First-principles data

- La2CuNi2 in Immm: vdW-DF-C09 volume 18.6 Å³/atom